Experiment gives SrUO3 (Pnma) a density of 7.78 g/cm³ (perovskite, from unit-cell volume). Calculations on SrUO3 (Pnma) with r²SCAN+U yield a G of 48.5 GPa, a Young modulus of 129 GPa, a Poisson ratio of 0.33, a ρ_calc of 7.69 g/cc, a bulk modulus of elasticity of 124 GPa and a universal elastic anisotropy index of 0.19.
Calculations on orthorhombic CsMg₂Zn₂P₃ (Pmmm) with r2SCAN yield a G of 25.2 GPa, a Young modulus of 61.7 GPa, a Poisson ratio of 0.23, a ρ_calc of 3.62 g/cc, a bulk modulus of elasticity of 35.8 GPa and a universal elastic anisotropy index of 1.1.
With r2SCAN, we obtain for BaZn4Ge3 (P4/mmm) a G of 38.3 GPa, a Young modulus of 96.0 GPa, a Poisson ratio of 0.25, a ρ_calc of 6.39 g/cc, a bulk modulus of elasticity of 64.8 GPa and a universal elastic anisotropy index of 0.22.
With r²SCAN+rVV10, we obtain for In4SnGeS8 (R3m) a G of 6.6 GPa, a Young modulus of 19.1 GPa, a Poisson ratio of 0.45, a ρ_calc of 4.45 g/cc, a bulk modulus of elasticity of 60.3 GPa and a universal elastic anisotropy index of 20.